DFT results

| compound | system | method | remark | result |
|---|---|---|---|---|
| Ge(111), with one H on each top Ge atom | etch step (*Ge)GeF3 + HF(g) + H2O(g) → *GeH + GeF4(g) + H2O(g) (HF breaking the last Ge-Ge back bond, with H2O as the proton's relay; once the site has reacted with 2 HF), 1.25 nm² cell | rev-vdW-DF2//r²SCAN+rVV10 | r2SCAN+rVV10 missed its lab check on barriers; a barrierless path may exist; a lower path may exist; may include the relief of strain in an etched pit; other bonds change too | reverse barrier (from the adsorbed products) 0.65 eV |
| α-cristobalite SiO$_{2}$(101) with 4.9 single Si-OH groups per nm² | etch step (*O)2(*S)SiF + HF(g) + NH3(g) → (*O)(*S)SiF2 + *OH + NH3(g) (HF breaking the Si-O back bond, with NH3 as the proton's relay; S in place of one of the site's O neighbours), 1.63 nm² cell | r²SCAN+rVV10 | this method missed its lab check on barriers; a higher saddle may lie on the way; the product is barely a minimum; the saddle covers only a later part of the step; the saddle covers only part of the step | reverse barrier (from the adsorbed products) 0.01 eV |
| bare Si(100), with buckled dimers (p(2×2)) | reaction HfCp(NMe2)3 → Hf(C5H5)(NMe2)2* + NMe2* (dissociative adsorption), 1.18 nm² cell | HSE06-D3(BJ)//r²SCAN+rVV10 | r2SCAN+rVV10 missed its lab check on barriers; a barrierless path may exist; a higher saddle may lie on the way; a lower path may exist; the saddle covers only a later part of the step; the saddle covers only part of the step | reverse barrier 0.68 eV |
| otherwise clean GaN(10$\bar{1}$0) surface | reaction NH3(g) + CH3* → NH2* + CH4(g) (exchange with a surface group; the molecule's H atom bonds to the surface group's C atom, and the rest of the molecule stays on the surface) at a surface Ga atom, a neighbouring N bears H, 1.32 nm² cell | r²SCAN+rVV10 | not checked against measurements; a higher saddle may lie on the way; the barrier may be largely the molecule's release from another site; the saddle covers only a later part of the step; the saddle covers only part of the step | reverse barrier (from the adsorbed products) 0.56 eV |